DFT results

With rev-vdW-DF2, we obtain for an ordered monolayer of the thiol C2H6S (R-SH → RS* + H*, R = ethyl, H* on a surface anion) on pristine (10$\bar{1}$0) face of GaN (remark: not checked against measurements; a small difference, which magnifies errors) a reaction energy ΔE$_{r}$ per molecule inserted into the monolayer (from 2.43 to 3.04 molecules/nm², negative if downhill) of -2.9 eV and a reaction energy ΔE$_{r}$ per molecule inserted into the monolayer (from 3.04 to 4.06 molecules/nm², negative if downhill) of -2.7 eV.

Calculations on an ordered monolayer of the carboxylic acid C19H38O2 (R-COOH → RCOO* + ½ H2, R = octadecyl) on bare Al(111) with rev-vdW-DF2 (remark: not checked against measurements; a thicker slab binds a little more weakly; a small difference, which magnifies errors) yield a reaction energy ΔE$_{r}$ per molecule inserted into the monolayer (from 3.63 to 4.15 molecules/nm², negative if downhill) of -3.8 eV and a reaction energy ΔE$_{r}$ per molecule inserted into the monolayer (from 4.15 to 4.84 molecules/nm², negative if downhill) of -2.5 eV.